According to DFT (PBE), Mg3PbF8 (Pm-3m) has a directional harmonic mean hole mass ⟨1/m_h*⟩⁻¹ of 1.997 mₑ.

According to DFT (LDA), Mg4SnSiO8 (P3m1) (+1% uniaxial strain along [0001]) has a directional harmonic mean hole mass ⟨1/m_h*⟩⁻¹ of 3.479 mₑ, an E_strained − E_unstrained of 0.954 meV atom⁻¹ and a uniaxial normal stress (compression negative) of 2.781 GPa.